{"compound": "α-Al2O3", "space_group": "R-3c, No. 167", "system": "nitrogen-nitrogen pair (N_O–N_O), charge +1, spin 1/2, about C1 symmetry, nucleus: Al with 5 O at 1.85 to 1.97 Å and 1 N at 2.04 Å, 2.04 Å from the atom with the most spin", "method": "PBEsol on HSE06 geometries", "remark": "the isotropic part lacks core polarization", "isotropic component of the aluminum-27 hyperfine interaction [MHz]": -7.05, "²⁷Al dipolar hyperfine coupling b (A∥ = a_iso + 2b) [MHz]": 1.48}